Calculated properties

monolayer PtSe₂ on monolayer GaSe in antiparallel AbbA BaC stacking, sites lettered from the bottom, anions in capitals, strained to a common lattice by HSE06 on r2SCAN+rVV10 geometries (remark: not checked against measurements) -> calculated energy gap 1.77 eV
wurtzite Al0.67Sc0.33N with Zn on 8.33% of the cation sites and Si on 8.33% of the cation sites, stress-free, one quasi-random Al24Sc16Si4Zn4N48 cell by HSE06 (remark: this method missed its lab check) -> calculated energy gap (counting any defect levels) 3.76 eV
HfO₂ with the monoclinic P21/c crystal structure, clamped to the polar phase's (111) plane at 0% biaxial strain, in its own lowest orientation by LDA (remark: not checked against measurements; the monoclinic phase is strongly distorted) -> calculated energy gap 4.47 eV
perovskite cell of 8 SrTiO₃ units with 4 of its strontium atoms replaced by calcium, one quasi-random cell, (001) film at -1% biaxial strain, space group Pm by HSE06 on r2SCAN+rVV10 geometries (remark: not checked against measurements; for one orientation of the dopants) -> calculated energy gap 3.71 eV
anatase TiO2 with 2 Al for Ti and 1 O vacancy in 12 formula units, lowest arrangement found, stress-free, space group C2/m by LDA (remark: not checked against measurements) -> calculated energy gap 2.69 eV
anatase-phase TiO₂ in which silicon replaces 3 of the titanium atoms in 8 formula units, one quasi-random cell, stress-free, space group P2 by r2SCAN+rVV10 (remark: not checked against measurements) -> calculated energy gap 2.42 eV
an SnS-type monolayer of SnTe, at +4% strain along the armchair axis with the other axis held, relaxed from a polar start by r2SCAN+rVV10 (remark: not checked against measurements) -> calculated energy gap 1.08 eV
rutile TiO₂ with 1 Ti replaced by Mg and 1 oxygen vacancy in a supercell of 8 formula units, lowest arrangement found, (110) film at 0% biaxial strain, space group Cm by HSE06 on r2SCAN+rVV10 geometries (remark: not checked against measurements; for one orientation of the dopants) -> calculated energy gap 3.78 eV
nonpolar orthorhombic Pbcn polymorph of HfO₂ in which Al occupies 12.5% and Ti occupies 6.25% of the metal sites while vacancies on 3.12% of the O sites maintain electroneutrality, stress-free, one quasi-random Hf26Al4Ti2O62 cell by HSE06 on r2SCAN+rVV10 geometries (remark: not checked against measurements) -> calculated energy gap (counting any defect levels) 4.84 eV
antipolar orthorhombic ZrO₂ (space group Pbca) in which scandium substitutes for 12.5% of the cations and fluorine for 6.25% of the anions, stress-free, one quasi-random Zr28Sc4O60F4 cell by LDA (remark: not checked against measurements) -> calculated energy gap (counting any defect levels) 3.90 eV
Hf₀.₇₅Zr₀.₂₅O₂ in the orthorhombic Pbcn structure, stress-free, one quasi-random Hf24Zr8O64 cell by PBEsol -> calculated energy gap 4.63 eV
w-AlN:Lu with Lu at 33.3% of cation sites, (0001) film at +3% biaxial strain, one quasi-random Al32Lu16N48 cell by r²SCAN (remark: the same calculation in HSE06 missed its lab check) -> calculated energy gap (counting any defect levels) 3.16 eV
monoclinic P21/c ZrO₂ doped with 6.25% Ce on the cation sites, clamped to the polar phase's (111) plane at -3% biaxial strain, in its own lowest orientation, one quasi-random Zr30Ce2O64 cell by HSE06 on r2SCAN+rVV10 geometries (remark: not checked against measurements) -> calculated energy gap (counting any defect levels) 4.11 eV
Pca2_1 Hf₀.₅Zr₀.₅O₂:Nb with 12.5% Nb and 3.12% charge-compensating vacancies, both on the cation sublattice, stress-free, one quasi-random Zr14Hf13Nb4O64 cell, uniform polarization reversal with oxygen crossing the cation planes, through Pbcm by HSE06 on r2SCAN+rVV10 geometries -> calculated energy gap (at the transition state) 4.54 eV
polar orthorhombic (Pca21) Hf0.5Zr0.5O2 with Ce on 6.25% of the cation sites, (001) film at -2% biaxial strain, one quasi-random Hf15Zr15Ce2O64 cell by HSE06 on r2SCAN+rVV10 geometries (remark: not checked against measurements) -> calculated energy gap (counting any defect levels) 4.13 eV
planar-constrained hexagonal h-GaN with 25% of the cations replaced by Mg and 25% by Ti, stress-free, one quasi-random Ga24Mg12Ti12N48 cell by HSE06 on r2SCAN+rVV10 geometries (remark: this method missed its lab check) -> calculated energy gap (counting any defect levels) 2.05 eV
CdI2-type VI2 [P-3m1] by r2SCAN+rVV10//rev-vdW-DF2 (remark: open d shells are described poorly without a U; on a k-mesh that can miss the band edges) -> calculated energy gap 2.00 eV
antipolar orthorhombic (Pbca) Hf₀.₅Zr₀.₅O₂ co-doped with 3.12 cat.% In and 3.12 cat.% Ta, stress-free, one quasi-random Hf15Zr15InTaO64 cell by PBEsol (remark: not checked against measurements) -> calculated energy gap (counting any defect levels) 3.70 eV
rutile TiO2 with 1 Ge for Ti in 8 formula units, (110) film clamped to the lattice of IrO2, space group Cm by DD-PBE0 on r2SCAN+rVV10 geometries (remark: not checked against measurements; for one orientation of the dopants) -> calculated energy gap 3.20 eV
tetragonal (P42/nmc) Hf0.5Zr0.5O2 with Cd on 9.38% of the cation sites and compensating vacancies on 4.69% of the O sites, stress-free, one quasi-random Zr15Hf14Cd3O61 cell by r²SCAN (remark: not checked against measurements; the tetragonal cell is distorted, and is tetragonal only on average) -> calculated energy gap (counting any defect levels) 3.79 eV
wurtzite-structure GaN containing 8.33 at.% zinc and 8.33 at.% silicon relative to total cations, stress-free, one quasi-random Ga40Zn4Si4N48 cell by HSE06 (remark: this method missed its lab check) -> calculated energy gap (counting any defect levels) 2.90 eV
Be-doped rock-salt MgO (4 Be replacing Mg in 16 formula units), one quasi-random cell, (111) film clamped to the lattice of NbN, space group P1 by DD-PBE0 on r2SCAN+rVV10 geometries (remark: not checked against measurements; the rock-salt cell is probably only metastable; the rock-salt cell is far from its ideal form; for one orientation of the dopants) -> calculated energy gap 6.88 eV
rutile TiO₂, (101) film strained 50% of the way to the lattice of SnO2, space group P1 by HSE06 on r2SCAN+rVV10 geometries (remark: not checked against measurements; its symmetry isn't settled) -> calculated energy gap 3.45 eV
polar orthorhombic Hf₀.₅Zr₀.₅O₂ (space group 29) with a cation-site Ge fraction of 6.25%, (001) film at -3% biaxial strain, one quasi-random Hf15Zr15Ge2O64 cell, uniform polarization reversal with the polar and spacer layers swapping roles by HSE06 on r2SCAN+rVV10 geometries -> calculated energy gap (at the transition state) 5.42 eV